Computed values

Calculations on a surface O atom (bonded to H and Hf, and to Al of the adsorbate; 0.1 Å above the adsorbate-free surface's top heavy atom) beside the adsorbed product of the step O-AlMeCl* + H2O → O-AlCl(OH)* + CH4 (earlier: AlMe2Cl monomer binds at O-H and loses Me as CH4) on hydroxylated monoclinic HfO<sub>2</sub>(-111) surface (2.3 terminal OH/nm², 2.3 bridging OH/nm²) (coverage 0.76 per nm²) with HSE06 ΔSCF on r2SCAN+rVV10 geometries (remark: its lab check passed, but had no case like this; the product may have lower forms) yield an E<sub>B</sub>(O 1s) (adsorbate-free surface E<sub>vac</sub> = 0, calibrated to one experimental line) of 537.71 eV and a ΔBE(O 1s) vs. the substrate peak of 2.52 eV.